Simulation summary

Q: What does r2SCAN+rVV10 give for wurtzite GaN with 8.33% Zn and 8.33% Zr on the cation sublattice ((0001) film, +2% biaxial strain, one Ga₄₀Zn₄Zr₄N₄₈ SQS)?
A: The mean basal-plane Born effective charge of N (⊥ c) is -2.73 e and the mean Born effective charge of nitrogen parallel to the c axis is -2.91 e.